First-principles data

Within r²SCAN+rVV10, tetragonal Ba2Pt4InBi3 [P-4m2] is found to have a calculated electronic band gap of 0.00 eV.
trigonal NaTlNpBr6 [P-31c] was studied in r²SCAN+U, where its calculated electronic band gap equals 1.68 eV.
Within hybrid DFT (HSE06), trigonal CsAl(SeO4)2 [P-3] is found to have a calculated electronic band gap of 5.88 eV.
tetragonal SrFeGe [P4/nmm] was studied in hybrid DFT (HSE06), where its calculated electronic band gap equals 0.21 eV.